At the DFT-PBEsol level, Fe2Sn [Cmmm] shows a lattice constant a of 4.036 Å, a lattice constant b of 7.114 Å, a lattice constant c of 2.930 Å, a density of 9.094 g/cm³ and a mean distance to the nearest neighbour of 2.474 Å. At the DFT-PBEsol level, ordered Ta0.5Nb0.5N [C2/m] (ε_biax = -3% in the (001) plane) shows a lattice constant a of 11.82 Å, a lattice constant b of 2.861 Å, a lattice constant c of 5.180 Å, a density of 12.51 g/cm³, a mean distance to the nearest neighbour of 2.135 Å and a shortest distance from N to its first shell of neighbours of 2.128 Å. According to DFT-PBE, 2H-CuInO2 [P63/mmc] (-1.6% biaxial strain in the (11-20) plane) has a lattice constant a of 3.335 Å, a lattice constant c of 11.49 Å, a density of 6.213 g/cm³, a mean distance to the nearest neighbour of 1.920 Å, a shortest distance from O to its first shell of neighbours of 1.832 Å and a longest distance from O to its first shell of neighbours of 1.832 Å. According to DFT-PBE, HfSiC2 [P3m1] (ε_biax = -1% in the (11-20) plane) has a lattice constant a of 3.314 Å, a lattice constant c of 10.93 Å, a density of 7.307 g/cm³, a mean distance to the nearest neighbour of 1.971 Å, a shortest distance from C to its first shell of neighbours of 1.847 Å and a longest distance from C to its first shell of neighbours of 2.218 Å. At the DFT (LDA) level, TiVO4 [I-4m2] (-1.5% biaxial strain in the (001) plane) shows a lattice constant a of 3.665 Å, a lattice constant c of 9.496 Å, a density of 4.239 g/cm³, a mean distance to the nearest neighbour of 1.878 Å, a shortest distance from Ti to its first shell of neighbours of 1.888 Å and a longest distance from Ti to its first shell of neighbours of 2.008 Å. At the DFT (LDA) level, CdHgAsI [R3m] shows a lattice constant a of 4.438 Å, a lattice constant c of 22.24 Å, a density of 6.759 g/cm³, a mean distance to the nearest neighbour of 2.634 Å, a shortest distance from Cd to its first shell of neighbours of 2.517 Å and a longest distance from Cd to its first shell of neighbours of 2.517 Å. At the DFT-r2SCAN level, NaBiTi2O6 [Fm-3m] shows a lattice constant a of 7.730 Å, a density of 6.092 g/cm³ and a mean distance to the nearest neighbour of 2.093 Å. In experiments on Na0.5Bi0.5TiO3 (alloy, rhombohedral perovskite, R3c), the density is 6.01 g/cm³ (ceramic, X-ray density, powder XRD Rietveld). At the DFT-PBE level, Al5NP4 [Imm2] (-0.8% uniaxial strain along [010]) shows a lattice constant a of 3.728 Å, a lattice constant b of 18.71 Å, a lattice constant c of 5.243 Å, a density of 2.477 g/cm³, a mean distance to the nearest neighbour of 2.196 Å and a shortest distance from N to its first shell of neighbours of 1.930 Å. According to DFT-PBE, CoCuSi2 [Pmn2_1] has a lattice constant a of 3.413 Å, a lattice constant b of 5.184 Å, a lattice constant c of 5.679 Å, a density of 5.905 g/cm³ and a mean distance to the nearest neighbour of 2.294 Å. At the DFT-PBE level, ordered Sn0.125Ge0.125Si0.75 [Cm] (ε_biax = +1.6% in the (010) plane) shows a lattice constant a of 13.47 Å, a lattice constant b of 3.968 Å, a lattice constant c of 7.035 Å, a density of 3.228 g/cm³, a mean distance to the nearest neighbour of 2.425 Å and a shortest distance from Ge to its first shell of neighbours of 2.416 Å. According to DFT-PBE, InGa3Al2N6 [P3m1] (ε_biax = +1.2% in the (0001) plane) has a lattice constant a of 3.282 Å, a lattice constant c of 15.79 Å, a density of 5.209 g/cm³, a mean distance to the nearest neighbour of 1.960 Å, a shortest distance from N to its first shell of neighbours of 1.901 Å and a longest distance from N to its first shell of neighbours of 2.209 Å. According to DFT-PBEsol, Bi2RuFeO6 [R3] (ε_biax = -3.6% in the (0001) plane) has a lattice constant a of 5.416 Å, a lattice constant c of 14.23 Å, a density of 9.247 g/cm³, a mean distance to the nearest neighbour of 2.046 Å, a shortest distance from Bi to its first shell of neighbours of 2.327 Å and a longest distance from Bi to its first shell of neighbours of 2.393 Å. According to DFT (LDA), ordered Hf0.5Ti0.5Si [P2_1/m] has a lattice constant a of 5.067 Å, a lattice constant b of 3.660 Å, a lattice constant c of 6.631 Å, a density of 7.631 g/cm³, a mean distance to the nearest neighbour of 2.501 Å and a β of the conventional cell of 91.04 °. At the DFT-PBE level, Ruddlesden–Popper Sr4V3O10 (ε_biax = -1% in the (001) plane) shows a lattice constant a of 3.812 Å, a lattice constant c of 28.48 Å, a density of 5.323 g/cm³, a mean distance to the nearest neighbour of 2.089 Å, a shortest distance from O to its first shell of neighbours of 1.906 Å and a longest distance from O to its first shell of neighbours of 2.002 Å. At the DFT-r2SCAN level, Ba2SrTi3O9 [P-3m1] shows a lattice constant a of 5.610 Å, a lattice constant c of 6.865 Å, a density of 5.767 g/cm³ and a mean distance to the nearest neighbour of 2.144 Å. At the DFT-PBE level, galena (PbS) shows a lattice constant a of 6.000 Å, a density of 7.358 g/cm³ and a mean distance to the nearest neighbour of 3.000 Å. Measurements on it find a = 5.936 Å (halite, 298 K) and a density of 7.597 g/cm³ (galena, at STP). According to DFT-PBEsol, HfZrN2 [P3m1] (at 3 GPa) has a lattice constant a of 3.130 Å, a lattice constant c of 21.58 Å, a density of 10.80 g/cm³, a mean distance to the nearest neighbour of 2.248 Å, a shortest distance from Hf to its first shell of neighbours of 2.236 Å and a longest distance from Hf to its first shell of neighbours of 2.253 Å. According to DFT-PBE, Co3In6Al4 [P6_3/mmc] has a lattice constant a of 8.016 Å and a lattice constant c of 8.242 Å. According to DFT-PBEsol, NaCl-type GdS has a lattice constant a of 5.521 Å, a density of 7.472 g/cm³, a mean distance to the nearest neighbour of 2.761 Å, a shortest distance from Gd to its first shell of neighbours of 2.761 Å and a longest distance from Gd to its first shell of neighbours of 2.761 Å. As measured, it has a = 5.563 Å and a density of 7.26 g/cm³ (cubic). At the DFT-PBE level, Y2Ga2AlInN6 [P1] (ε_biax = +0.8% in the (001) plane) shows a lattice constant a of 6.098 Å, a lattice constant b of 8.114 Å, a lattice constant c of 8.022 Å, a density of 5.296 g/cm³, a mean distance to the nearest neighbour of 2.017 Å and a shortest distance from Ga to its first shell of neighbours of 1.937 Å. At the DFT (LDA) level, TaV2W3 [Cmmm] (-1.5% [100] uniaxial strain) shows a lattice constant a of 3.054 Å, a lattice constant b of 4.473 Å, a lattice constant c of 12.95 Å, a density of 15.66 g/cm³, a mean distance to the nearest neighbour of 2.602 Å and a shortest distance from V to its first shell of neighbours of 2.580 Å. According to DFT-r2SCAN, W3MoO12 [I4mm] (at 2 GPa) has a lattice constant a of 7.494 Å, a lattice constant c of 7.895 Å, a density of 6.288 g/cm³, a mean distance to the nearest neighbour of 1.818 Å, a shortest distance from W to its first shell of neighbours of 1.741 Å and a longest distance from W to its first shell of neighbours of 1.899 Å. At the DFT-PBEsol level, IrSi [P2_13] shows a lattice constant a of 4.729 Å, a density of 13.84 g/cm³, a mean distance to the nearest neighbour of 2.468 Å, a shortest distance from Si to its first shell of neighbours of 2.468 Å and a longest distance from Si to its first shell of neighbours of 2.934 Å. In experiments on IrSi (Pnma), the density is 13.1 g/cm³. According to DFT-PBE, InGaAl8As10 [Cm] (ε_biax = -1% in the (100) plane) has a lattice constant a of 21.32 Å, a lattice constant b of 4.053 Å, a lattice constant c of 11.42 Å, a density of 4.014 g/cm³, a mean distance to the nearest neighbour of 2.476 Å and a shortest distance from As to its first shell of neighbours of 2.452 Å.